Computed values

With r²SCAN, we obtain for ScGeSe (#129) a phonon energy ħω below which 50% of the resistivity ρ(77 K) arises of 14 meV. With r²SCAN, we obtain for D022 TiAl3 (#139) a phonon energy ħω below which 50% of the resistivity ρ(77 K) arises of 25 meV. Calculations on Mo3B2 (#127) with r²SCAN yield a phonon energy ħω below which 50% of the resistivity ρ(77 K) arises of 22 meV. With PBEsol + SOC, we obtain for Heusler MgNi2Sn a phonon energy ħω below which 50% of the resistivity ρ(77 K) arises of 12 meV. With r²SCAN, we obtain for Ti6O (#162) a phonon energy ħω below which 50% of the resistivity ρ(77 K) arises of 18 meV. Calculations on YRhZn (#62) with r²SCAN yield a phonon energy ħω below which 50% of the resistivity ρ(77 K) arises of 11 meV. Calculations on Ca5Cu2Ga (#140) with r²SCAN yield a phonon energy ħω below which 50% of the resistivity ρ(77 K) arises of 9.9 meV. Calculations on Y4PdGa12 (#229) with r²SCAN yield a phonon energy ħω below which 50% of the resistivity ρ(77 K) arises of 14 meV. Calculations on CaPdPb (P-62m) with PBEsol + SOC yield a phonon energy ħω below which 50% of the resistivity ρ(77 K) arises of 7.6 meV. Calculations on W6Ni6C (Fd-3m) with r²SCAN yield a phonon energy ħω below which 50% of the resistivity ρ(77 K) arises of 16 meV. Calculations on SrAu3Ge (#129) with r²SCAN yield a phonon energy ħω below which 50% of the resistivity ρ(77 K) arises of 3.0 meV. With PBEsol + SOC, we obtain for HfCuSn (#186) a phonon energy ħω below which 50% of the resistivity ρ(77 K) arises of 11 meV. With r²SCAN, we obtain for Ta4Nb4Ru (#139) a phonon energy ħω below which 50% of the resistivity ρ(77 K) arises of 15 meV. With r²SCAN, we obtain for La3Pt2CuIn3 (#189) a phonon energy ħω below which 50% of the resistivity ρ(77 K) arises of 9.5 meV. With r²SCAN, we obtain for Pt2In3 (#164) a phonon energy ħω below which 50% of the resistivity ρ(77 K) arises of 8.4 meV. Calculations on AlB2-type NbB2 with r²SCAN yield a phonon energy ħω below which 50% of the resistivity ρ(77 K) arises of 21 meV.